Calculated properties

According to harmonic transition-state theory on rev-vdW-DF2, scission of a ring bond in cyclo[CCCH(O)CCHCH]*, yielding CCHCHCCCHO*, on Mo(111) (remark: this method missed its lab check on barriers) has a log10 of the forward rate constant in s⁻¹ (200 °C) of 11.4, a log10 of the forward rate constant in s⁻¹ (300 °C) of 11.7, a log10 of the forward rate constant in s⁻¹ (400 °C) of 11.9 and a log10 of the backward rate constant in s⁻¹ (300 °C) of -0.5.

According to harmonic transition-state theory on r2SCAN+rVV10//rev-vdW-DF2, the reaction cyclo[CCHCHCHCHCH]* → cyclo[CCCHCHCHCH]* + H* on Ru(0001) (remark: the same calculation in rev-vdW-DF2 missed its lab check on barriers) has a log10 of the forward rate constant in s⁻¹ (200 °C) of 2.1, a log10 of the forward rate constant in s⁻¹ (300 °C) of 4.2, a log10 of the forward rate constant in s⁻¹ (400 °C) of 5.7 and a log10 of the backward rate constant in s⁻¹ (300 °C, per site at unit coverages) of 7.0.